Simulation summary

Ag2CuSn [P3m1], at 8 GPa | r²SCAN | a-axis lattice constant 2.983 Å | unit cell dimension c 26.23 Å | density 9.811 g/cm^3 | ⟨d_NN⟩ 2.694 Å | minimum distance from Sn to its nearest neighbors 2.692 Å | longest Sn bond length in the first coordination shell 3.000 Å
ZrHf2Ge2O10 [R3m] | PET-OMat-S (machine-learned potential) | G_H 70.06 GPa | aggregate Young's modulus Y (VRH) 190.5 GPa | single-crystal elastic constant C11 322.8 GPa | single-crystal elastic constant C12 167.6 GPa | single-crystal elastic constant C13 201.5 GPa | single-crystal elastic constant C33 257.6 GPa
thiospinel Ni2CoS4, -2% biaxial strain in the (100) plane | LDA | mean atomic volume 13.5 Å^3/atom
ordered CdSe0.25Te0.75 [R3m] | PBEsol | heat of formation -0.41 eV atom⁻¹
CoNiGeSi [P21/m] | PBEsol | a-axis lattice constant 5.191 Å | b-axis lattice constant 3.238 Å | unit cell dimension c 5.850 Å | density 7.374 g/cm^3 | ⟨d_NN⟩ 2.279 Å | angle between the a and c axes of the conventional cell 90.37 degrees
Ti2ScLuO7 [C2/m] | PBEsol | theoretical band gap 3.65 eV
Co3Pt [Pm-3m], at 15 GPa | PBEsol | magnetic moment per atom 1.33 μB per atom
Sn2In3Ag3 [Pmm2] | PBEsol | density 8.373 g/cm^3 | ⟨d_NN⟩ 2.891 Å | a-axis lattice constant 4.482 Å | b-axis lattice constant 6.186 Å | unit cell dimension c 6.476 Å | mean first-shell distance at the In site 3.102 Å